| formula | system | method | remark | +2/+1 trap level above the valence band edge of 4H-SiC [eV] |
|---|---|---|---|---|
| interstitial C near the interface of SiO2 on the polar faces of 4H-SiC | 4.5 Å into the amorphous SiO2 from interface 2, the C face, (000-1), of 4H-SiC against SiO2, bonded to 1 O + 1 Si at charge +2, bonded to 1 O + 2 Si at charge -2 | TASK | one site in one model; one charge is only metastable; includes a wider rearrangement of the stack; not converged with the cell's size; the same calculation in HSE06 missed its lab check | -0.05 |